Calculated properties

strontium bismuth tantalum oxide Sr₁₂BiTa₇O₃₂ (space group P1) by HSE06 => magnetic moment 0.00 μB/atom
Ti₆BS₁₃Cl (space group R3) by HSE06+D3 => magnetic moment 0.00 μB/atom
calcium iron nitride Ca₂Fe₂N₃ (space group C2/m) by r2SCAN => volume 13.2 Å³/atom
Co4VN5 (space group I-4), neutral N vacancy, N-rich by r2SCAN => formation energy 1.31 eV
Tl2Zn3S4 (space group C222) by r2SCAN => magnetic moment 0.00 μB/atom
RaAg₂SiS₄ (space group I4̄2m) by HSE06 => magnetic moment 0.00 μB/atom
Tl₂HgSiS₄ (space group I4̄2m) by r2SCAN => magnetic moment 0.00 μB/atom
garnet-type La₃Sc₂Ga₃O₁₂ by PBEsol => formation energy -3.02 eV/atom